Calculated properties

Task: estimate the PET-MAD-S 1.6 (machine-learned potential) result for BaSc<sub>4</sub>Al<sub>5</sub> (P4/mmm, No. 123) (remark: without LO-TO splitting).
Answer: top optical phonon 285 cm⁻¹

Task: estimate the AM05 result for Sr2Ni4Mg3Zn3 (Cmmm) (remark: doubtful: it includes the strain energy of another functional's geometry).
Answer: energy of formation -0.07 eV per atom